Computed values

Q: What does DFT-LDA give for GaCdAsS (R3m) ((0001) biaxial strain, ε = -1%)?
A: The calculated energy band gap is 0.57 eV.

Task: estimate the DD-PBE0 result for AuZn2AlTe4 (I-42m).
Answer: calculated energy band gap 1.41 eV

Q: What does rev-vdW-DF2 give for NiCoRuW (Pmmm)?
A: The calculated energy band gap is 0.00 eV.

Task: estimate the GGA-PBEsol result for WAl2O6 (P-31m) ((0001) biaxial strain, ε = -3.6%).
Answer: calculated energy band gap 2.71 eV

Task: estimate the r²SCAN result for AgCu3K4 (Pmm2).
Answer: calculated energy band gap 0.00 eV

Task: estimate the MS2 result for SnCa2Se3 (P-3m1).
Answer: calculated energy band gap 1.51 eV

Task: estimate the HSE result for NaCuS (P63/mmc).
Answer: calculated energy band gap 1.47 eV

Q: What does TPSSh give for GaHg2CuTe4 (I-4)?
A: The calculated energy band gap is 0.37 eV.

Task: estimate the HLE16 result for In4CdP4S (R3m).
Answer: calculated energy band gap 1.13 eV

Task: estimate the r²SCAN result for TaGeSi (Fdd2) (keeping the MoGeSi lattice).
Answer: calculated energy band gap 0.00 eV
When unstrained TaGeSi (phase not stated) is measured, the band gap is 0 eV (metallic, no gap).

Task: estimate the PBE0 result for GaIn2Ag3S6 (C2/m).
Answer: calculated energy band gap 2.59 eV

Q: What does GW (G0W0@HSE06) give for Li3NaB2F10 (C2/m) ((001) biaxial strain, ε = +0.5%)?
A: The calculated energy band gap is 12.55 eV.

Task: estimate the GW (G0W0@HSE06) result for ZrMgK2S4 (P2/m).
Answer: calculated energy band gap 2.90 eV

Q: What does HSE give for Ni2Si3 (P63/mmc) (keeping the Pt2Si3 lattice)?
A: The calculated energy band gap is 0.00 eV.

Task: estimate the DD-r2SCANH result for AlGaCaS4 (Cmcm).
Answer: calculated energy band gap 3.54 eV

Task: estimate the HSE result for CsAuSe2O8 (P-1).
Answer: calculated energy band gap 3.62 eV

Task: estimate the HISS+SOC result for Pt2B (P63/mmc).
Answer: calculated energy band gap 0.00 eV

Q: What does WC give for SnGaAgSe4 (I-4)?
A: The calculated energy band gap is 0.65 eV.
Experimentally, SnGaAgSe4 (tetragonal) has a band gap of 1.7 eV.

Q: What does GGA-PBEsol give for PdSr2Se (R-3m)?
A: The calculated energy band gap is 0.61 eV.

Task: estimate the HSE result for WVCN (R-3m).
Answer: calculated energy band gap 0.00 eV

Q: What does TASK give for ZnMgO2 (P-6m2) (+2.4% uniaxial strain parallel to [1-100])?
A: The calculated energy band gap is 2.76 eV.
In experiments on Mg0.5Zn0.5O (alloy), the band gap is 4.5 eV (film).

Q: What does DD-r2SCANH give for TlKGe2Br6 (R3)?
A: The calculated energy band gap is 4.73 eV.

Task: estimate the HISS result for Ti3TaC4 (Cmmm).
Answer: calculated energy band gap 0.00 eV

Q: What does RS-DDH give for chalcopyrite cadmium silicon phosphide?
A: The calculated energy band gap is 1.93 eV.
Measurements on CdSiP2 (I-42d) find a band gap of 2.2 eV (chalcopyrite, 298 K).